Computed values

La-Pt-Cu compound La3Pt8Cu (space group R3m)
functional: r²SCAN
unscreened Drude plasma energy: 3.48 eV
minimum Drude plasma frequency over polarization directions: 3.37 eV
lowest plasmon energy: 10.94 eV
solar absorptivity of the opaque material: 43 %
visible light transmittance of a 10 nm film: 20 %
width of the photon-energy range with hyperbolic dispersion: 0.00 eV

MgAlGe (magnesium aluminum germanide) (space group Pnma)
functional: r²SCAN
unscreened Drude plasma energy: 5.61 eV
minimum Drude plasma frequency over polarization directions: 3.22 eV
lowest plasmon energy: 15.25 eV
plasmonic quality factor −ε1/ε2 at 633 nm: 0.03
solar absorptivity of the opaque material: 34 %
visible light transmittance of a 10 nm film: 17 %

Tl2RhF8 (thallium rhodium fluoride) (space group C2/m)
functional: r²SCAN
unscreened Drude plasma energy: 1.87 eV
minimum Drude plasma frequency over polarization directions: 1.55 eV
interband absorption edge: 0.38 eV
solar absorptivity of the opaque material: 81 %
visible light transmittance of a 10 nm film: 75 %
width of the photon-energy range with hyperbolic dispersion: 0.00 eV

Y-Mg-Pt compound YMg2Pt2 (space group I4/mmm)
functional: r²SCAN
unscreened Drude plasma energy: 5.44 eV
minimum Drude plasma frequency over polarization directions: 5.09 eV
lowest plasmon energy: 9.51 eV
plasmonic quality factor −ε1/ε2 at 633 nm: 0.50
solar absorptivity of the opaque material: 35 %
visible light transmittance of a 10 nm film: 36 %

Pd2Ag5Au5 (space group C2/m)
functional: r²SCAN
unscreened Drude plasma energy: 6.43 eV
minimum Drude plasma frequency over polarization directions: 6.00 eV
plasmonic quality factor −ε1/ε2 at 633 nm: 1.0
solar absorptivity of the opaque material: 27 %
visible light transmittance of a 10 nm film: 38 %
width of the photon-energy range with hyperbolic dispersion: 0.00 eV

Ca-Mg-Ir compound Ca2Mg3Ir (space group P6_3/mmc)
functional: r²SCAN
unscreened Drude plasma energy: 3.34 eV
lowest plasmon energy: 11.24 eV
plasmonic quality factor −ε1/ε2 at 633 nm: 0.52
solar absorptivity of the opaque material: 34 %
visible light transmittance of a 10 nm film: 29 %
width of the photon-energy range with hyperbolic dispersion: 0.00 eV

Rh10BP4 (space group R-3m)
functional: r²SCAN
unscreened Drude plasma energy: 5.52 eV
minimum Drude plasma frequency over polarization directions: 4.56 eV
lowest plasmon energy: 22.15 eV
plasmonic quality factor −ε1/ε2 at 633 nm: 0.23
solar absorptivity of the opaque material: 36 %
visible light transmittance of a 10 nm film: 31 %

Mg8Sb (magnesium antimonide) (space group I4/mmm)
functional: r²SCAN
unscreened Drude plasma energy: 6.20 eV
minimum Drude plasma frequency over polarization directions: 5.97 eV
lowest plasmon energy: 11.84 eV
plasmonic quality factor −ε1/ε2 at 633 nm: 1.9
solar absorptivity of the opaque material: 16 %
visible light transmittance of a 10 nm film: 24 %

Ba2Pd6PtSi (space group C2/m)
functional: r²SCAN
unscreened Drude plasma energy: 2.52 eV
minimum Drude plasma frequency over polarization directions: 2.13 eV
solar absorptivity of the opaque material: 47 %
visible light transmittance of a 10 nm film: 24 %
width of the photon-energy range with hyperbolic dispersion: 0.00 eV
mean imaginary part of the interband dielectric function from 800 to 2500 nm: 26

Y2MgSe (yttrium magnesium selenide) (space group R-3m)
functional: r2SCAN+rVV10
unscreened Drude plasma energy: 3.25 eV
lowest plasmon energy: 12.70 eV
solar absorptivity of the opaque material: 49 %
visible light transmittance of a 10 nm film: 32 %
width of the photon-energy range with hyperbolic dispersion: 0.00 eV
mean imaginary part of the interband dielectric function from 800 to 2500 nm: 23

La-Rh-Ga compound La3Rh3Ga8 (space group Immm)
functional: r²SCAN
unscreened Drude plasma energy: 2.77 eV
minimum Drude plasma frequency over polarization directions: 2.10 eV
lowest plasmon energy: 13.37 eV
solar absorptivity of the opaque material: 43 %
visible light transmittance of a 10 nm film: 20 %
width of the photon-energy range with hyperbolic dispersion: 0.00 eV

SnBiP2 (tin bismuth phosphide) (space group R-3m)
functional: r²SCAN
unscreened Drude plasma energy: 6.84 eV
minimum Drude plasma frequency over polarization directions: 6.63 eV
lowest plasmon energy: 16.70 eV
interband absorption edge: 0.49 eV
plasmonic quality factor −ε1/ε2 at 633 nm: 0.54
solar absorptivity of the opaque material: 24 %

Zn-In compound ZnIn4 (space group I4/mmm)
functional: r²SCAN
unscreened Drude plasma energy: 10.09 eV
minimum Drude plasma frequency over polarization directions: 9.70 eV
lowest plasmon energy: 11.15 eV
plasmonic quality factor −ε1/ε2 at 633 nm: 3.3
solar absorptivity of the opaque material: 8 %
visible light transmittance of a 10 nm film: 14 %

Ca-Pt-In compound Ca2PtIn (space group P4/mmm)
functional: r²SCAN
unscreened Drude plasma energy: 5.90 eV
minimum Drude plasma frequency over polarization directions: 5.71 eV
lowest plasmon energy: 11.21 eV
plasmonic quality factor −ε1/ε2 at 633 nm: 1.7
solar absorptivity of the opaque material: 28 %
visible light transmittance of a 10 nm film: 51 %

Ta-Nb-Ir compound TaNb12Ir3 (space group Pmmm)
functional: r²SCAN
unscreened Drude plasma energy: 3.33 eV
minimum Drude plasma frequency over polarization directions: 2.64 eV
lowest plasmon energy: 22.33 eV
plasmonic quality factor −ε1/ε2 at 633 nm: 0.09
solar absorptivity of the opaque material: 33 %
visible light transmittance of a 10 nm film: 12 %

Cu-Au-Zn compound Cu5Au6Zn (space group Immm)
functional: r²SCAN
unscreened Drude plasma energy: 8.64 eV
minimum Drude plasma frequency over polarization directions: 8.27 eV
plasmonic quality factor −ε1/ε2 at 633 nm: 2.2
solar absorptivity of the opaque material: 19 %
visible light transmittance of a 10 nm film: 47 %
width of the photon-energy range with hyperbolic dispersion: 0.00 eV

Ca2AgGe (calcium silver germanide) (space group P4/mmm)
functional: r²SCAN
unscreened Drude plasma energy: 5.22 eV
minimum Drude plasma frequency over polarization directions: 2.58 eV
lowest plasmon energy: 11.40 eV
plasmonic quality factor −ε1/ε2 at 633 nm: 0.36
solar absorptivity of the opaque material: 31 %
visible light transmittance of a 10 nm film: 36 %

YSc2MgO (yttrium scandium magnesium oxide) (space group P4/mmm)
functional: r²SCAN
unscreened Drude plasma energy: 2.93 eV
minimum Drude plasma frequency over polarization directions: 2.87 eV
lowest plasmon energy: 6.94 eV
solar absorptivity of the opaque material: 49 %
visible light transmittance of a 10 nm film: 28 %
width of the photon-energy range with hyperbolic dispersion: 0.00 eV

ScNiPdSi3 (scandium nickel palladium silicide) (space group I4/mmm)
functional: r²SCAN
unscreened Drude plasma energy: 3.53 eV
minimum Drude plasma frequency over polarization directions: 1.88 eV
lowest plasmon energy: 18.30 eV
solar absorptivity of the opaque material: 46 %
visible light transmittance of a 10 nm film: 25 %
width of the photon-energy range with hyperbolic dispersion: 0.00 eV

Nb-V-Mo compound NbV2Mo (space group P4/mmm)
functional: r²SCAN
unscreened Drude plasma energy: 6.05 eV
minimum Drude plasma frequency over polarization directions: 5.04 eV
lowest plasmon energy: 11.02 eV
solar absorptivity of the opaque material: 33 %
visible light transmittance of a 10 nm film: 14 %
width of the photon-energy range with hyperbolic dispersion: 0.00 eV

Ac2Pd2Au (space group Cmmm)
functional: r²SCAN
unscreened Drude plasma energy: 4.31 eV
minimum Drude plasma frequency over polarization directions: 4.22 eV
lowest plasmon energy: 11.51 eV
plasmonic quality factor −ε1/ε2 at 633 nm: 0.15
solar absorptivity of the opaque material: 44 %
visible light transmittance of a 10 nm film: 37 %

Mg-Ag-Au compound MgAg2Au (space group F-43m)
functional: r²SCAN
unscreened Drude plasma energy: 8.54 eV
plasmonic quality factor −ε1/ε2 at 633 nm: 6.0
solar absorptivity of the opaque material: 13 %
visible light transmittance of a 10 nm film: 51 %
mean imaginary part of the interband dielectric function from 800 to 2500 nm: 27

SrNi4Sb2 (space group R-3m)
functional: r²SCAN
unscreened Drude plasma energy: 3.60 eV
minimum Drude plasma frequency over polarization directions: 1.26 eV
lowest plasmon energy: 14.07 eV
plasmonic quality factor −ε1/ε2 at 633 nm: 0.28
solar absorptivity of the opaque material: 46 %
visible light transmittance of a 10 nm film: 41 %

BaNiCuP2 (barium nickel copper phosphide) (space group I-4m2)
functional: r²SCAN
unscreened Drude plasma energy: 4.44 eV
minimum Drude plasma frequency over polarization directions: 2.96 eV
lowest plasmon energy: 13.07 eV
solar absorptivity of the opaque material: 49 %
visible light transmittance of a 10 nm film: 56 %
width of the photon-energy range with hyperbolic dispersion: 0.00 eV